{"compound": "a-Si3N4 with coverages of 4.3 nm⁻² for F and 4.3 nm⁻² for NH", "system": "etch step (*N)3SiF + H(g) → (*N)2SiF• + *NH (H• breaking the Si-N back bond, from the N side), pre-reaction Si–F 1.58 Å, Si–N 1.73/1.77/1.80 Å at the reacting Si, 1.73 Å bond cleaved, 1.16 nm² in-plane cell", "method": "rev-vdW-DF2//r²SCAN+rVV10", "remark": "not checked against measurements; one patch of a glass that a learned potential made; one site of one small amorphous model; the surface is metastable, as it has a lower form", "adsorption energy before reaction (negative if bound) [eV]": -0.28, "reaction energy (from the separated reactants to the product, at the best site found) [eV]": -1.09}
{"compound": "3C-SiC", "space_group": "F-43m", "system": "Zn on Si's site, net spin 3 μB at charge +1 and 2 μB at charge 0", "method": "r2SCAN", "remark": "this method missed its lab check", "transition level above valence band (+1/0) [eV]": 0.11, "transition level below conduction band (+1/0) [eV]": 1.61}
{"compound": "c-BN", "system": "Si substitutional on B adjacent to a Si substitutional on B, most stable geometry for each charge state", "method": "DD-r²SCAN", "remark": "the pair may not be bound; not checked against measurements", "transition level above valence band (+2/+1) [eV]": 4.46, "pressure coefficient of the transition level's height above the valence band (+2/+1) [meV/GPa]": -1, "pressure coefficient of the transition level's depth below the conduction band (+2/+1) [meV/GPa]": 5}
{"compound": "chlorinated monoclinic HfO2(-111), with 2.3 terminal Cl and 6.9 bridging Cl per nm²", "system": "one impact of a neutral 15 eV Ar atom, incident along the normal, aimed at a point 0.1 Å from the highest atom, which is Cl, on a line that passes 0.07 Å from Cl 2.1 Å above the top and 0.70 Å from Hf 0.2 Å below the top, slab at 0 K, at the moment of the greatest force on the projectile", "method": "r²SCAN molecular dynamics", "remark": "the total energy wasn't well conserved; one trajectory, not a mean", "kinetic energy of the projectile [eV]": 3.06}
{"compound": "fluorinated ZnO(10-10) in the wurtzite structure, 11.9×10¹⁴ F/cm²", "system": "ligand transfer F* + AlCl(CH3)2 → Cl* + AlF(CH3)2, which hands Cl to a top Zn atom (originally bonded to 4 F and 1 O; already with 1 Cl in place of as many F), in-plane supercell area: 1.34 nm2", "method": "HSE06-D3(BJ)//r²SCAN+rVV10", "remark": "r2SCAN+rVV10 missed its lab check on barriers; a higher saddle may lie on the way; a lower path may exist; a more strongly bound state lies off this path; the surface is metastable, as it has a lower form", "overall barrier (largest rise from any state to a later one, desorption included) [eV]": 1.61}
{"compound": "clean, distorted cubic TaN(100) surface", "system": "N atom (in C12H30N4W; bonded to 2 C and W, and to Ta of the surface) of reacted W(NtBu)2(NMe2)2 (split into C10H24N3W (on N and Ta) and C2H6N (on Ta)), surface concentration Γ = 0.65 nm⁻²", "method": "PBEsol ΔSCF on r²SCAN+rVV10 geometries", "remark": "not checked against measurements; the thin slab distorts; the surface is metastable, as it has a lower form; the slab is probably too thin, so it may be 0.4 eV off; other products may be lower", "core-level N 1s binding-energy shift (relative to N bonded to 2 C and W in gaseous W(NtBu)2(NMe2)2, after adding the adsorbate-free surface's work function) [eV]": -1.14}
{"compound": "α-Al2O3(1-102) (initially bare) after replacement of 6.6 O/nm² with 2 Cl per O", "system": "reaction O(surface) + 2 HCl(g) → 2 Cl(surface) + H2O(g), in-plane supercell area: 1.22 nm2", "method": "(RPA+rSE)@PBEsol//r²SCAN+rVV10", "remark": "not checked against measurements; a rebuilt layer, which a real surface needn't reach", "mean reaction energy (from zero up to this coverage) [eV]": -0.52}
{"compound": "anosovite-type Ta3N5", "system": "Ag substitutional on Ta, occupying 8f with 6 N neighbours at an average 2.09 Å", "method": "DD-RSH-CAM", "distance from the Ag atom to its nearest neighbour, N (charge -4) [Å]": 2.04, "displacement of the Ag atom from the lattice site (charge -4) [Å]": 0.81}
{"compound": "V_O near the interface of SiO2 on Si0.75Ge0.25(110), Si0.75Ge0.25 lattice-matched in plane to Si", "system": "0.1 Å into the Si0.75Ge0.25 from interface 1, total charge 0, reaction: Si-Si + H2 → Si-H + H-Si", "method": "HSE06", "remark": "one path at one site in one model; not checked against measurements", "energy of the initial state relative to the neutral site alone and H2 in the gas [eV]": 0.12, "energy of the transition state relative to the neutral site alone and H2 in the gas [eV]": 2.36, "energy of the final state relative to the neutral site alone and H2 in the gas [eV]": -0.15}
{"compound": "amorphous In-Zn-O with In:Zn = 5:1", "system": "In atom (bonded to 5 O at 2.05 to 2.18 Å), defect-free quenched configuration #5", "method": "LAK on r²SCAN geometries", "remark": "such values missed their lab check, which had only other elements; a learned potential made the glass", "quadrupole coupling C_Q of ¹¹⁵In [MHz]": 192}
{"compound": "alpha-GaN", "system": "Ca substitutional on Ga adjacent to a Fe substitutional on Ga, charge 0, spin 2, about Cs symmetry, nucleus: Ga with 4 N at 1.93 to 1.98 Å, 3.13 Å from the atom with the most spin, mean of 2 alike", "method": "DD-PBE0 on HSE06 geometries", "remark": "the isotropic part lacks core polarization", "isotropic ⁶⁹Ga hyperfine coupling a [MHz]": 10.2, "axial ⁶⁹Ga hyperfine coupling b (A∥ = a + 2b) [MHz]": 0.78}
{"compound": "amorphous phase of In-Ga-Zn-O with 3:2:1 cation stoichiometry", "system": "O atom (bonded to 1 In and 2 Ga at 1.83 to 2.13 Å), defect-free quenched configuration #6", "method": "r²SCAN with semicore states", "remark": "such values missed their lab check; a learned potential made the glass", "quadrupole coupling C_Q of ¹⁷O [MHz]": 5.72}
{"compound": "monoclinic Ga2O3", "system": "S substitutional on O adjacent to a vacant Ga site, charge 0, spin 1/2, on the Ga site with 4 O at a mean 1.84 Å and the O site with 3 Ga at a mean 1.87 Å, about C1 symmetry, nucleus: Ga with 6 O at 1.93 to 2.05 Å, 3.08 Å from the atom with the most spin", "method": "HSE06", "remark": "a lower, rearranged state exists", "quadrupole coupling eQVzz/h of ⁶⁹Ga [MHz]": 13.7, "field-gradient asymmetry η": 0.41, "net spin on the atom (in its Voronoi cell) [electrons]": 0.004, "net s spin on the atom (in its PAW sphere) [electrons]": 0.002, "net p spin on the atom (in its PAW sphere) [electrons]": 0.002, "net d spin on the atom (in its PAW sphere) [electrons]": 0.001}
{"compound": "reactant complex of the gas-phase abstraction Co(EtCp)2 + OH → Co(cyclo[C(CHCH3)CHCHCHCH])(EtCp) + H2O", "system": "spin triplet", "method": "PW6B95-D3(BJ)//ωB97X-D3(BJ)", "remark": "not checked against measurements", "enthalpy at 298 K relative to the separated reactants [kJ/mol]": -120.7}
{"compound": "amorphous In-Ga-Zn oxide (In:Ga:Zn = 5:1:3)", "system": "O atom (bonded to 2 In and 1 Zn at 2.00 to 2.20 Å), defect-free, quenched sample 6", "method": "LAK on r²SCAN geometries", "remark": "such values missed their lab check; a learned potential made the glass", "quadrupole coupling C_Q of ¹⁷O [MHz]": 2.89}
{"compound": "Sn substituting for Ir at the Σ3 (111)[1-10] symmetric tilt grain boundary in IrAl with the CsCl structure", "system": "one solute per 0.62 nm² of boundary area", "method": "PBEsol", "remark": "not checked against measurements", "segregation energy from a substitutional site in bulk IrAl (negative if bound) (most stable site) [eV]": -2.90}